A (102) slab of Cd4Se3S (space group I-42m) was studied in r2SCAN+rVV10, where its ionization potential (IP) equals 6.01 eV.
Zn2Cd2SeS3 (space group C2) was studied in r2SCAN+rVV10, where its formation energy per atom equals -0.84 eV atom⁻¹.
ZnCdS2 (space group P-4m2) (temperature: 300, mass of: Zn, mass: 9.0) was studied in Boltzmann equation in r2SCAN, with Zn's mass set to 9, where its Tr(κph)/3 at T = 300 K from the phonon Boltzmann equation at the r2SCAN level, with one atomic species assigned a different mass equals 12.85 W/(m·K), its maximum directional κL at 300 K from the r2SCAN phonon Boltzmann transport equation with one element's mass modified equals 13.91 W/(m·K), its lattice thermal conductivity along the least conductive direction at 300 K (BTE, r2SCAN, one element's atomic mass modified) equals 10.73 W/(m·K), its lattice thermal conductivity anisotropy κ_max/κ_min at 300 K with one element's mass changed (BTE, r2SCAN) equals 1.30, its isotopically pure average lattice thermal conductivity at 300 K (r2SCAN, BTE, one element's mass changed) equals 13.28 W/(m·K) and its mean relative phonon linewidth at 300 K (BTE, r2SCAN, one element's mass changed) equals 1.37 %.
Within r²SCAN, Li2Sr3Nb4O13 (space group I4/mmm) is found to have a shear modulus G of 82 GPa and an elastic modulus (E) of 205 GPa.
beta-zinc molybdenum oxide was studied in Slack's formula on r2SCAN+U's elastic constants, where its Slack-model lattice thermal conductivity κL at 300 K equals 1.7 W/(m·K).
Cu3PSe2S2 (space group Pmn21) was studied in r²SCAN, where its lattice thermal conductivity along the a axis at 300 K from the Boltzmann transport equation with r2SCAN equals 2.63 W/(m·K), its lattice contribution to the thermal conductivity along b at 300 K (Boltzmann transport, r2SCAN meta-GGA) equals 2.20 W/(m·K), its c-axis phonon thermal conductivity κph at T = 300 K (Boltzmann transport equation, r²SCAN meta-GGA) equals 3.01 W/(m·K), its Λ at κ_cum/κL = 0.5 (r2SCAN phonon BTE, 300 K) equals 104.1 nm, its lattice contribution to the thermal conductivity at 300 K (directional average, single isotope per element, r2SCAN + BTE) equals 2.63 W/(m·K) and its 4-phonon to total scattering rate ratio for heat-carrying modes (phonon BTE, r2SCAN, 300 K) equals 10.8 %.
ZnCu2GeTeS3 (space group Cm) was studied in HSE06 with spin-orbit coupling where it matters, at 300 K, where its electron density-of-states effective mass (HSE06) equals 0.21 mₑ.
Cu2GeTe2S (space group Imm2) was studied in r2SCAN+rVV10, where its calculated density equals 5.76 g cm⁻³, its energy relative to the most stable decomposition products equals 57 meV/atom, its atomisation energy per atom equals 3.56 eV atom⁻¹ and its DOS(EF) equals 0.21 per eV per atom.